Computed values

[r2SCAN+rVV10] one HCl molecule on free-standing monolayer 1H-MoS2 with a hole of one ring (three Mo and three S columns), dissociated and chemisorbed (remark: one such state, which may not be the lowest): COM distance from the sheet midplane = 0.31 Å, in-plane distance from the molecule's centre of mass to the defect centre = 1.29 Å, Bader charge of the molecule's atoms together = -0.53 e, minimum molecule–sheet distance d(Cl_mol–Mo_sheet) = 2.32 Å, minimum molecule–sheet distance d(H_mol–S_sheet) = 1.35 Å, Cl-H distance between the molecule's formerly bonded atoms = 2.369 Å